First-principles data

* the gas-phase dissociation IrO2F → IrO2 + F: r2SCAN-D4//ωB97X-D3(BJ) (remark: not checked against measurements) bond dissociation energy at 0 K 4.43 eV